Calculated properties

## vacuum-separated ZrO$_2$ (100) slab containing 6 cation planes and constructed from the non-centrosymmetric orthorhombic structure (space group Pca2_1), polar axis c, 1×2 cell, bare, doped with 2 Gd for Zr and 1 O vacancy per 51 Å² cell, dopants in the middle layers
one-shot HSE06 on r2SCAN+rVV10 orbitals and geometries results
remark: not checked against measurements; the doped film is only metastable
solution energy E$_{sol}$ referenced to C-type Gd$_2$O$_3$ and monoclinic ZrO$_2$: 0.629 eV per Gd

## slab model of the tetragonal HfO$_2$ (101) surface (P42/nmc, free-standing, 6 cation layers), Miller indices based on a 3.6 × 3.6 × 5.2 Å unit cell, unpassivated, 2 Gd_Hf + 1 V_O per 45 Å² cell, Gd in the surface cation layer
r2SCAN on r2SCAN+rVV10 geometries results
remark: not checked against measurements; the doped film is only metastable
solution energy E$_{sol}$ referenced to C-type Gd$_2$O$_3$ and monoclinic HfO$_2$: -0.971 eV per Gd
change in E$_{vac}$(dopant side) − E$_{vac}$(far side) due to doping: -0.14 eV